Simulation summary

Compound  Case  Theory  Remark  Base-10 logarithm of the per-site net rate in s⁻¹ at 150 °C, assuming no competing reactions  Base-10 logarithm of the per-site net rate in s⁻¹ at 250 °C, assuming no competing reactions  Base-10 logarithm of the per-site net rate in s⁻¹ at 350 °C, assuming no competing reactions  Base-10 logarithm of the per-site net rate in s⁻¹ at 450 °C, assuming no competing reactions
a-TiO<sub>2</sub> slab with 4.1 surface OH per nm²  reaction O-H* + HfCpCl3 → O-Hf(C5H5)Cl2* + HCl (HfCpCl3 = trichloro(cyclopentadienyl)hafnium), surface cell area 1.46 nm², p = 10 Pa  transition-state theory on HSE06-D3(BJ)//r²SCAN+rVV10  r2SCAN+rVV10 missed its lab check on sticking probabilities; one patch of a glass that a learned potential made; with estimated vibrations  4.1  4.1  4.1  4.0
a-HfO<sub>2</sub> slab with 6.7 surface OH per nm²  reaction O-H* + Ru(PhEt)(Et-chd) → O-Ru(PhEt)(Et-chd·H)* (Ru(PhEt)(Et-chd) = (1-ethyl-1,4-cyclohexadiene)(ethylbenzene)ruthenium), surface cell area 1.19 nm², p = 10 Pa  transition-state theory on optB88-vdW//r²SCAN+rVV10  r2SCAN+rVV10 missed its lab check on sticking probabilities; a lower path may exist; a structure isn't fully relaxed; crowded by its periodic images; one patch of a glass that a learned potential made; the product can fall back, so it assumes a further step that takes 1 s  -7.3  -7.2  -8.6  -9.7